DFT results

HSE06 run on CaY2Ru, (110) film, around 10 Å in thickness, indices relative to the ordered structure's axes finished: work function Φ = 3.13 eV
rev-vdW-DF2 run on tetragonal MgPd2Ag (space group P4/mmm, no. 123), Li_Pd center, 1-in-16 replacement (remark: doubtful: it includes the strain energy of another functional's geometry) finished: substitution energy = -0.14 eV
r²SCAN run on Y6NiIn2 (space group P-62m), Ta substituting for Y (14-fold site), 1 in 18 finished: substitution energy = 1.16 eV
PBEsol run on orthorhombic Pb4SnTe5 (space group Immm, no. 71), (100) surface plane, t_film = 9.1 Å finished: E_surf = 0.29 J m⁻²
PBEsol run on Ti8InPbSn2 (space group Imm2) finished: formation energy = -0.28 eV atom⁻¹
TM run on orthorhombic La2YAg6Al6 (space group Fmmm, no. 69) (remark: doubtful: it includes the strain energy of another functional's geometry) finished: formation energy = -0.26 eV atom⁻¹
r2SCAN+SOC run on tetragonal Ba3LaAu4 (space group P4/mmm, no. 123) finished: D(E) averaged from about 0.4 eV below to about 0.4 eV above EF = 0.717 states/eV per atom
HSE06 run on orthorhombic InAsO4 (space group Cmcm, no. 63), Pb_In center, 1-in-8 replacement finished: calculated largest spacing between adjacent energy levels near the Fermi level = 1.220 eV, calculated energy of the lowest unoccupied state relative to the highest occupied state = 0.753 eV, total spin magnetic moment of the cell = 1 μ_B, maximum local spin moment = 0.220 μ_B
HSE06 run on Cs2UO4 (space group I4/mmm), (100) surface, 6.6 Å film finished: electron affinity = 1.46 eV
r²SCAN run on monoclinic Y2Cr2CSi2 (space group C2/m, no. 12), neutral Cr_Y center, supercell size: 28 atoms (remark: doubtful) finished: spin polarisation of the electronic states near the Fermi level = 11.63 %, total spin magnetic moment of the cell = 4.264 μ_B, maximum local spin moment = 3.347 μ_B
PBEsol run on hexagonal KLuO2 (space group P6_3/mmc, no. 194), neutral V_Lu center, supercell size: 32 atoms (remark: doubtful: the moment doesn't fit the electron count, so bands are partly filled on this k-mesh) finished: calculated largest spacing between adjacent energy levels near the Fermi level = 3.611 eV, calculated energy of the lowest unoccupied state relative to the highest occupied state = 0.000 eV
LDA run on tetragonal BaAu2BiSb (space group P4/nmm, no. 129), (100) surface plane, t_film = 4.9 Å finished: E_surf = 0.76 J m⁻²
PBEsol run on TiRh4Zn2Al (space group P4/mmm), Ta substituting for Ti, 1 in 4 finished: substitution energy = 0.52 eV
r²SCAN run on tetragonal ThRuSi3 (space group I4mm, no. 107), (100) surface plane, t_film = 6.3 Å finished: D(E) averaged from about 0.2 eV below to about 0.2 eV above EF = 0.372 states/eV per atom
HISS run on Ca3Mg3In2Ga, (10-10) film, about 14 Å thick (on the ordered crystal's own axes) (remark: doubtful) finished: work function Φ = 3.23 eV
HSE06 run on cubic V6AlSn (space group Pm-3, no. 200) finished: D(E) averaged from about 0.4 eV below to about 0.4 eV above EF = 0.575 states/eV per atom, spin polarisation of the electronic states near the Fermi level = -29.12 %, maximum local spin moment = 0.355 μ_B, ΔH_mix relative to V3Sn (Pm-3n) and V3Al (Pm-3n) = 1.047 meV atom⁻¹